Calculated properties

| Formula | Case | Functional | Remark | Activation barrier with respect to the separately adsorbed reactants [eV] |
|---|---|---|---|---|
| WCl$_{5}$_ads + Si(CH$_{3}$)$_{3}$_ads → WCl$_{4}$_ads + SiCl(CH$_{3}$)$_{3}$_ads over W(110) | - | rev-vdW-DF2 | this method missed its lab check; only an estimate, as no saddle converged | 2.45 |
| the reaction Ta(NH)Br3* + H* → Ta(NH)Br2* + HBr* on N-terminated ε-TaN(10-11) | - | rev-vdW-DF2 | this method missed its lab check; the path's real top is probably higher; only an estimate, as no saddle converged | 1.86 |
| Al(CH$_{3}$)$_{2}$Cl* + Ti(CH$_{3}$)Cl$_{3}$* -> Al(CH$_{3}$)$_{2}$Cl$_{2}$* + Ti(CH$_{3}$)Cl$_{2}$* on Al-terminated Al$_{3}$Ti (110) | - | r2SCAN+rVV10//rev-vdW-DF2 | the same calculation in rev-vdW-DF2 missed its lab check; an adsorbate has partly split; may include the slab's own magnetism; further bonds break past the saddle | 0.68 |
| reaction N$_{2}$H$_{4}$* + F* → NH$_{2}$NH* + HF* on Ru(0001) precovered with 11.8 F per nm² | slab area 1.02 × 10⁻¹⁴ cm² per cell | rev-vdW-DF2 | this method missed its lab check on clean surfaces' barriers | 1.07 |
| reaction Mo((CH3)3CN)2Cl2* + Si* → Mo((CH3)3CN)2Cl* + SiCl* on Mo(110) precovered with 11.4 Si per nm² | slab area 1.75 × 10⁻¹⁴ cm² per cell | r2SCAN+rVV10//rev-vdW-DF2 | the same calculation in rev-vdW-DF2 missed its lab check on clean surfaces' barriers; the surface itself rearranges; an adsorbed state may be short-lived | 0.62 |
| surface reaction of adsorbed NH$_{3}$ with adsorbed Cl, giving adsorbed NH$_{2}$ and HCl, on the Al-terminated (110) face of D0₂₃-type ZrAl$_{3}$ | - | RPBE//rev-vdW-DF2 | - | 1.54 |
| the reaction H2* + Cl* → HCl* + H* on Si/Ti-terminated Ti5Si3(0001) | - | r2SCAN+rVV10//rev-vdW-DF2 | the same calculation in rev-vdW-DF2 missed its lab check; run without spin, with rev-vdW-DF2's change with spin added; the program warned about an electronic state; only an estimate, as no saddle converged | 1.61 |
| reaction Ir(Me-amd)(CO)2* + O* → Ir(CH3NC(CH3)NCH2)(CO)2* + OH* on Ir(111) precovered with 7.4 O per nm² | 1.61 nm² cell, Me-amd: N,N'-dimethylacetamidinate | optB88-vdW//rev-vdW-DF2 | the same calculation in rev-vdW-DF2 missed its lab check on clean surfaces' barriers | 0.97 |
| the reaction Ti(CH3)Cl3* + Si* → Ti(CH3)Cl2* + SiCl* on Si-terminated C54-TiSi2(111) precovered with 8.8 Si per nm² | 1.36 nm² cell | optB88-vdW//rev-vdW-DF2 | the same calculation in rev-vdW-DF2 missed its lab check on clean surfaces' barriers; the barrier may be too low, as DFT didn't follow the whole path; DFT didn't follow the whole path | 0.37 |
| the reaction (EtCp)* + O* → cyclo[C(CHCH3)CHCHCHCH]* + OH* on Rh(100) | - | RPBE//rev-vdW-DF2 | a lower path, on which other bonds change too, may exist | 0.86 |
| the reaction Ni(Me-amd)2* + H* → Ni(Me-amd)* + HMe-amd* on Al-terminated NiAl(100) | HMe-amd: N,N'-dimethylacetamidine, Me-amd: N,N'-dimethylacetamidinate | rev-vdW-DF2 | this method missed its lab check; a lower path, on which other bonds change too, may exist; the barrier may be far too high, as the path may not begin at the reactant's lowest pose | 1.55 |
| MoF$_{2}$* + H* → MoF* + HF* on Mo/Si-terminated tetragonal MoSi$_{2}$(110) | - | r2SCAN+rVV10//rev-vdW-DF2 | the same calculation in rev-vdW-DF2 missed its lab check; the saddle is only one stage's, and another may be higher; DFT didn't follow the whole path | 1.61 |
| reaction H2* + I* → HI* + H* on Al/Cu-terminated η2-CuAl(001) (axes b < c < a) | - | rev-vdW-DF2 | this method missed its lab check | 1.40 |
| Al(CH$_{3}$)$_{2}$Cl* + CuCl* → Al(CH$_{3}$)$_{2}$Cl$_{2}$* + Cu* over the Al/Cu-terminated (101) face of theta-CuAl$_{2}$ | - | RPBE//rev-vdW-DF2 | the surface itself rearranges; the path's real top is probably higher; only an estimate, as no saddle converged | 0.53 |
| reaction HfF4* + Si* → HfF3* + SiF* on Si-terminated HfSi(210) (axes b < c < a) | - | RPBE//rev-vdW-DF2 | the saddle is only one stage's, and another may be higher; the barrier may be too low, as DFT didn't follow the whole path; DFT didn't follow the whole path | 1.00 |
| the reaction HfNCl* + H* → HfN* + HCl* on Hf/N-terminated HfN(100) | - | r2SCAN+rVV10//rev-vdW-DF2 | the same calculation in rev-vdW-DF2 missed its lab check; freeing the products takes more than this barrier; the path's real top is probably higher; only an estimate, as no saddle converged; a reactant or product has no intact minimum | 3.37 |
| NH$_{3}$* + Cl* ⟶ NH$_{2}$* + HCl* on the mixed Sc-Si termination of ScSi(010) with axes c < a < b | - | RPBE//rev-vdW-DF2 | freeing the products takes more than this barrier; the path's real top is probably higher; only an estimate, as no saddle converged; a reactant or product has no intact minimum | 1.84 |
| the reaction Ni(acac)* + H* → Ni* + Hacac* on Ni/Si-terminated NiSi(010) (axes b < a < c) | Hacac: acetylacetone (enol), acac: acetylacetonate | optB88-vdW//rev-vdW-DF2 | the same calculation in rev-vdW-DF2 missed its lab check; the saddle is only one stage's, and another may be higher; DFT didn't follow the whole path | 1.30 |
| reaction Ru(acac)2(CO)2* + H* → Ru(acac)(CO)2* + Hacac* on Al-terminated RuAl(100) precovered with 11.2 H per nm² | 1.61 nm² cell, Hacac: acetylacetone (enol), acac: acetylacetonate | RPBE//rev-vdW-DF2 | the barrier may be too low, as DFT didn't follow the whole path; DFT didn't follow the whole path | 2.20 |